Ca2SnPF3 (P-3m1) by r2SCAN meta-GGA => V/N 18.1 Å³ per atom
infinite-layer SrFeO2 by r2SCAN+U => shear modulus G 68 GPa, Young modulus 170 GPa
Mg3SnP2Se2 (P-4m2) by r2SCAN+rVV10 => computed minimum direct band gap 1.56 eV
Ca2Mg3CdNiS7 (R-3m) by HSE06 hybrid DFT => computed band gap 2.74 eV